DFT results

[DFT-PBEsol] triclinic SnIn2Te4S (P1): polycrystalline shear wave velocity = 1.286 km s⁻¹, Debye characteristic temperature from elastic data = 129.5 K
[DFT-PBEsol] GaAl2As3 (P31m): polycrystalline shear wave velocity = 3.051 km s⁻¹, Debye characteristic temperature from elastic data = 356.5 K
[PET-OMAD-S (machine-learned potential)] triclinic CdZn3Mg2Se4Te2 (P1): polycrystalline shear wave velocity = 1.933 km s⁻¹, Debye characteristic temperature from elastic data = 216.7 K
[N12] monoclinic ordered Cd0.25Zn0.25Hg0.5Se0.25Te0.75 (Cm): polycrystalline shear wave velocity = 1.538 km s⁻¹, Debye characteristic temperature from elastic data = 162.0 K
[DFT-HSE06] tetragonal Co3GeAl2 (P4/mmm): polycrystalline shear wave velocity = 3.499 km s⁻¹, Debye characteristic temperature from elastic data = 511.6 K
[PET-MAD-S 1.6 (machine-learned potential)] Sr2Tl3GaP4 (Cm): polycrystalline shear wave velocity = 2.297 km s⁻¹, Debye characteristic temperature from elastic data = 254.3 K
[DFT-PBEsol] monoclinic HgCu2SiSTeSe2 (Cm): polycrystalline shear wave velocity = 2.011 km s⁻¹, Debye characteristic temperature from elastic data = 238.5 K
[DFT-HSE06] hexagonal ScHfTi4 intermetallic (P-6): polycrystalline shear wave velocity = 3.208 km s⁻¹, Debye characteristic temperature from elastic data = 396.4 K
[DFT-r2SCAN] orthorhombic LiAuS (lithium gold sulfide) (Cmcm) (remark: doubtful: it relaxed to a cell whose proportions differ from the given one's by over 8%): polycrystalline shear wave velocity = 1.198 km s⁻¹, Debye characteristic temperature from elastic data = 146.5 K
[DFT-r2SCAN] Ba2PdPtTe2 (Pc): polycrystalline shear wave velocity = 1.783 km s⁻¹, Debye characteristic temperature from elastic data = 192.7 K
[PET-OMat-S (machine-learned potential)] monoclinic Cu3Co3La3Ca2Li (C2): polycrystalline shear wave velocity = 1.803 km s⁻¹, Debye characteristic temperature from elastic data = 215.3 K
[DFT-PBEsol] monoclinic ordered K0.5Na0.5TlI2 (P2/m): polycrystalline shear wave velocity = 1.154 km s⁻¹, Debye characteristic temperature from elastic data = 112.7 K